Computed values

Sr2TiMnS6 in Fm-3m, cubic by TPSS → net spin moment 0.3 μB per atom